DFT results

| formula | symmetry | case | functional | result |
|---|---|---|---|---|
| orthorhombic cesium niobium molybdenum oxide CsNbMoO6 | Ima2 | - | an independent-particle absorption spectrum (r²SCAN, shifted to HSE06's gap) | Δn at 589 nm 0.177; refractive index n (λ = 589 nm) 2.23; calculated energy of the absorption threshold above the fundamental gap 0.15 eV |
| orthorhombic InSnTeI | Pmn21 | - | r²SCAN+rVV10 | ΔEf -0.39 eV per atom |
| dolomite-type MgSn(BO3)2 | - | - | r²SCAN | calculated minimum direct band gap 4.78 eV |
| rhombohedral La2GeCl2 | R-3m | temperature: 300 | Boltzmann equation in r²SCAN+D4 | r2SCAN BTE lattice thermal conductivity at 300 K, averaged over x, y and z 5.07 W/m-K |